Calculated properties

Within r2SCAN, for one domain at 0 K, Ca4Ga3Al3O12Te (P-43n) is found to have an absolute c-axis piezoelectric strain coefficient d33 of 0.0 pC/N. Within r2SCAN, antiperovskite InLa3N (#221) is found to have a degree of current spin polarization (negative when minority-spin dominated) of 0.0 %, a smallest principal plasma frequency of 3.09 eV, an intraband plasma frequency maximised over crystal directions of 3.09 eV, a ρλ of 24.9 10⁻¹⁶ Ω m², a ρλ figure of merit along the optimum axis of 24.9 10⁻¹⁶ Ω m² and a ρλ along the worst axis of 24.9 10⁻¹⁶ Ω m². Cl4K2Mg (#139) was studied in optB86b-vdW, where its cell volume per atom equals 26.8 Å^3/atom. Within HSE06, rhombohedral tungsten disulfide is found to have a calculated minimum direct energy gap of 2.32 eV. When it is measured, the smallest direct gap is 2.06 eV (3R, 77 K, A exciton transition energy, exciton binding not added).